Calculated properties

## titanium vanadium oxide (TiVO4) in Pmn21, No. 31
r2SCAN+U results
isochoric specific heat capacity (298 K): 0.669 kJ/(kg K)

## NaAg(CN)2 in C2/c, No. 15
r2SCAN results
vibrational free energy F_vib at T = 50 K: 79 meV per atom
vibrational free energy F_vib at T = 100 K: 74 meV per atom
vibrational free energy F_vib at T = 200 K: 57 meV per atom
vibrational free energy F_vib at T = 298 K: 30 meV per atom
vibrational free energy F_vib at T = 600 K: -88 meV per atom
vibrational free energy F_vib at T = 1000 K: -297 meV per atom

## Ti8ON7 in Fm-3m, No. 225
r2SCAN results
high-frequency edge of the phonon DOS: 683 cm^-1
⟨ωph⟩: 392 cm^-1
Debye temperature ΘD based on the mean phonon frequency ⟨ω⟩: 752 K
width of the widest forbidden frequency range between phonon bands: 87 cm^-1
zero-point energy correction: 72.9 meV per atom
isochoric specific heat capacity (298 K): 0.592 kJ/(kg K)

## Sr(NO3)2 in Pa-3, No. 205
r2SCAN results
ωLO,max: 1480 cm^-1

## Ca2ScSbO6 in P21/c, No. 14, electrons
r2SCAN + SOC results
thermopower at 900 K for a doping level of 1e+18 cm⁻³: -688 μV/K
thermopower at 900 K for a doping level of 1e+19 cm⁻³: -491 μV/K
thermopower at 900 K for a doping level of 1e+20 cm⁻³: -299 μV/K
thermopower at 900 K for a doping level of 1e+21 cm⁻³: -133 μV/K

## strontium calcium phosphide (Sr2CaP2) in Cmc21, No. 36, absolute temperature 600 K
r2SCAN+rVV10 results
phononic part of the thermal conductivity for heat flow along the crystallographic a axis: 1.2 W/(m K)
κL,b: 0.97 W/(m K)
c-axis phonon thermal conductivity kph: 0.98 W/(m K)

## WO2F2 in Cmcm, No. 63
r2SCAN and r2SCAN+rVV10 results
ωLO,max: 1005 cm^-1

## Ba2I3Br in C2/m, No. 12
r2SCAN+rVV10 results
per-axis rms displacement of Ba atoms from equilibrium at 0 K: 0.046 angstrom
per-axis rms displacement of I atoms from equilibrium at 0 K: 0.050 angstrom
per-axis rms displacement of Br atoms from equilibrium at 0 K: 0.053 angstrom

## O3-type NaCrS2 in R-3m, No. 166
r2SCAN results
centroid of the Na-projected phonon DOS: 170 cm^-1
centroid of the Cr-projected phonon DOS: 231 cm^-1
centroid of the S-projected phonon DOS: 253 cm^-1

## KZn2(HPO4)(PO4) in P-1, No. 2
r2SCAN results
remark: without LO-TO splitting
highest optical phonon frequency at Γ: 3050 cm^-1

## defect chalcopyrite CdGa2S4 in I-4, electrons
HSE06 + SOC results
thermopower at room temperature for a doping level of 1e+18 cm⁻³: -309 μV/K
thermopower at room temperature for a doping level of 1e+19 cm⁻³: -133 μV/K
thermopower at room temperature for a doping level of 1e+20 cm⁻³: -35 μV/K

## strontium niobium oxide (Sr7Nb6O21) in R-3, No. 148
r2SCAN results
remark: has imaginary modes
wavenumber of the most imaginary phonon mode: -28 cm^-1

## AgCuHgGeSe4 in I-4, No. 82
r2SCAN + SOC results
remark: The undoped crystal's own electrons and holes change the coefficient by 10 μV/K or more up to 10¹⁹ per cm³ at 300 K, up to 10²⁰ at 600 K and up to 10²⁰ at 900 K, and the second set's often at heavier doping and lower temperature too. Those values, of which some even have their sign reversed, hang on the gap, and on giving electrons and holes the same relaxation time. r2SCAN can close a real gap
undoped electrical conductivity over relaxation time along the a axis at room temperature: 0.68 ×10¹⁸ per Ω m s
undoped electrical conductivity over relaxation time along the a axis at 600 K: 1.9 ×10¹⁸ per Ω m s
undoped electrical conductivity over relaxation time along the a axis at 900 K: 4.2 ×10¹⁸ per Ω m s
σc/τ (undoped, 300 K): 0.68 ×10¹⁸ per Ω m s
σc/τ (undoped, 600 K): 2.0 ×10¹⁸ per Ω m s
σc/τ (undoped, 900 K): 3.9 ×10¹⁸ per Ω m s

## 2H-MoS2 in P63/mmc
r2SCAN+rVV10 results
vibrational free energy F_vib at T = 50 K: 55 meV per atom
vibrational free energy F_vib at T = 100 K: 54 meV per atom
vibrational free energy F_vib at T = 200 K: 45 meV per atom
vibrational free energy F_vib at T = 298 K: 27 meV per atom
vibrational free energy F_vib at T = 600 K: -64 meV per atom
vibrational free energy F_vib at T = 1000 K: -243 meV per atom

## Sb4O5Br2 in P21/c, No. 14
r2SCAN+rVV10 results
E_hull: 0.0 meV per atom
cohesive energy: 3.88 eV/atom
calculated density: 5.34 g/cc
formation energy with SOC: -1.285 eV/atom

## C40 TaSi2 in P6422, No. 181
r2SCAN results
vibrational free energy F_vib at T = 50 K: 48 meV per atom
vibrational free energy F_vib at T = 100 K: 47 meV per atom
vibrational free energy F_vib at T = 200 K: 36 meV per atom
vibrational free energy F_vib at T = 298 K: 17 meV per atom
vibrational free energy F_vib at T = 600 K: -84 meV per atom
vibrational free energy F_vib at T = 1000 K: -275 meV per atom